double perovskite Ba2ScTaO6 in Fm-3m; DFT-LDA; formation energy per atom: -3.64 eV per atom
ZrHfMo in No. 156; HSE; formation energy per atom: 0.09 eV per atom
CaMg2La in No. 225; r²SCAN; formation energy per atom: -0.12 eV per atom
Y3Lu3Ru4In2 in No. 139; HSE; formation energy per atom: -0.58 eV per atom
Cu3In2GaTe6 in No. 8; DFT-LDA (remark: doubtful: it includes the strain energy of another functional's geometry); formation energy per atom: -0.17 eV per atom
SrYCuS3 in Cmcm; r²SCAN; formation energy per atom: -1.97 eV per atom
GaB2P3 in No. 156; PET-MAD-S 1.6 (machine-learned potential); formation energy per atom: -0.28 eV per atom
BiSbTe2Cl2 in No. 6; r2SCAN+D3(BJ); formation energy per atom: -0.63 eV per atom
RhCuAl2 in Fm-3m; r²SCAN; formation energy per atom: -0.67 eV per atom
Cd3Hg3S2Se4 in No. 156; r²SCAN; formation energy per atom: -0.50 eV per atom
Sc3AsS2 in No. 164; GGA-PBEsol; formation energy per atom: -1.83 eV per atom
cesium hexafluoroiodate(V) in No. 166; r²SCAN; formation energy per atom: -2.07 eV per atom
Zn2SCl2 in No. 164; RPA@r2SCAN; formation energy per atom: -1.14 eV per atom
TiCr3N4 in No. 221; MACE-MPA-0 (machine-learned potential) (remark: not the ground state); formation energy per atom: -0.74 eV per atom
Ru2Pt in No. 189; vdW-DF2; formation energy per atom: 0.07 eV per atom
Mg3AgZn2 in No. 123; r2SCAN+D3(BJ)+SOC; formation energy per atom: -0.12 eV per atom
In3AlP3As in Amm2; GGA-PBEsol; formation energy per atom: -0.28 eV per atom
Be2Hg2Se3Te in No. 160; r²SCAN; formation energy per atom: -0.39 eV per atom
Mg2ZnIn in No. 65; GGA-PBEsol; formation energy per atom: -0.05 eV per atom
Fe6IrRh2Au3 in No. 12; optB86b-vdW (remark: doubtful: it includes the strain energy of another functional's geometry); formation energy per atom: 0.09 eV per atom
B19 VPt in No. 51; mBEEF; formation energy per atom: -0.71 eV per atom
K2NaP in F-43m; mBEEF; formation energy per atom: -0.31 eV per atom
Ti2CdC MAX phase; rSCAN; formation energy per atom: -0.67 eV per atom
BaZn2Ni in R-3m; HSE; formation energy per atom: -0.16 eV per atom
CaScTaCu2 in No. 119; GGA-PBEsol; formation energy per atom: 0.25 eV per atom
In3BN4 in P-43m; RPA@r2SCAN; formation energy per atom: -0.01 eV per atom
CdHg2Zn3Te6 in P3m1; r²SCAN; formation energy per atom: -0.42 eV per atom
W3MoC4 in No. 187; PET-OMat-S (machine-learned potential); formation energy per atom: -0.19 eV per atom
BaPbMo2O6 in No. 225; r²SCAN; formation energy per atom: -2.15 eV per atom
WMoRh2 in No. 25; r²SCAN; formation energy per atom: -0.17 eV per atom
Pt3SiGe in No. 63; r²SCAN; formation energy per atom: -0.57 eV per atom
InGaSbN in No. 129; GGA-PBEsol; formation energy per atom: 0.39 eV per atom